Calculated properties

Co13Fe2 (space group P-1) was studied in r2SCAN meta-GGA, where its formation energy equals 0.00 eV/atom.
Within r2SCAN+rVV10, In2HfI4Br2 (space group C2/m) is found to have a formation energy of -0.95 eV/atom.
HfCr2CaO6 (space group R3) was studied in r2SCAN+U, where its formation energy equals -3.00 eV/atom.
Within r2SCAN meta-GGA, IrNi5 (space group Amm2) is found to have a formation energy of 0.05 eV/atom.
magnesium aluminium oxide (space group Pnma) was studied in r2SCAN meta-GGA, where its formation energy equals -3.17 eV/atom. Experiment gives MgAl2O4 (spinel, Fd-3m) a formation enthalpy of -2300.3 kJ/mol, or -3.4059 eV/atom (298 K).
Within r2SCAN meta-GGA, In2Pt2Y (space group P4/nmm) is found to have a formation energy of -0.80 eV/atom.
Within r2SCAN meta-GGA, MgSr3Ba12 (space group P4/mmm) is found to have a formation energy of 0.02 eV/atom.
BiPt2Te2 (space group P63/mmc) was studied in r2SCAN+rVV10, where its formation energy equals -0.32 eV/atom.
Within r2SCAN meta-GGA, La2CdO4 (space group C2/m) is found to have a formation energy of -2.95 eV/atom.
V6NaO11 (space group Cmc2_1) was studied in r2SCAN+U, where its formation energy equals -2.47 eV/atom.
SnN2 (space group Pa-3) was studied in r2SCAN meta-GGA, where its formation energy equals 0.35 eV/atom.
Within r2SCAN meta-GGA, Rh4La3Ge4 (space group Immm) is found to have a formation energy of -0.99 eV/atom.
Rb4O4Cl (space group P2/m) was studied in r2SCAN+rVV10, where its formation energy equals -1.28 eV/atom.
Within r2SCAN+rVV10, RhGa2C4O4Cl7 (space group P-1) is found to have a formation energy of -1.01 eV/atom.
Sn6BaTe8 (space group P-3) was studied in r2SCAN+rVV10, where its formation energy equals -0.42 eV/atom.
Within r2SCAN meta-GGA, Sc2La (space group P-3m1) is found to have a formation energy of 0.08 eV/atom.
LaYRhZn (space group F-43m) was studied in r2SCAN meta-GGA, where its formation energy equals -0.52 eV/atom.
Within r2SCAN+rVV10, caesium hydride (space group Pm-3m) is found to have a formation energy of -0.30 eV/atom. Experiment gives CsH (NaCl type, Fm-3m) a formation enthalpy of -49.9 kJ/mol, or -0.259 eV/atom (298 K).
IrLaPN (space group P4/nmm) was studied in r2SCAN meta-GGA, where its formation energy equals -1.29 eV/atom.
TiMnSe4 (space group C2/m) was studied in r2SCAN+rVV10, where its formation energy equals -0.97 eV/atom.
Within r2SCAN meta-GGA, Al2Ta3Si4 (space group C2) is found to have a formation energy of -0.41 eV/atom.
Cu2OF2 (space group Ibam) was studied in r2SCAN+U, where its formation energy equals -1.25 eV/atom.
Within r2SCAN meta-GGA, HfZrSb (space group I4/mmm) is found to have a formation energy of -0.59 eV/atom.
Within r2SCAN meta-GGA, InRh4Y2Ge3 (space group P-4m2) is found to have a formation energy of -0.84 eV/atom.
In7Rh4Y3 (space group C2/m) was studied in r2SCAN meta-GGA, where its formation energy equals -0.63 eV/atom.
Within r2SCAN meta-GGA, Rh2ZnSi (space group Fm-3m) is found to have a formation energy of -0.69 eV/atom.
Within r2SCAN+U, UCd2F8 (space group I-42m) is found to have a formation energy of -3.17 eV/atom.
Bi2InPd7Te2 (space group I4/mmm) was studied in r2SCAN meta-GGA, where its formation energy equals -0.34 eV/atom.
Within r2SCAN+rVV10, Rb3TaTe2S2 (space group Fmm2) is found to have a formation energy of -1.21 eV/atom.
Within r2SCAN meta-GGA, NbLuEu2O6 (space group P2_1/c) is found to have a formation energy of -3.39 eV/atom.
YLiKCl5 (space group C2/c) was studied in r2SCAN+rVV10, where its formation energy equals -2.46 eV/atom.
Within r2SCAN meta-GGA, GaAu4Cu3 (space group Cmmm) is found to have a formation energy of -0.03 eV/atom.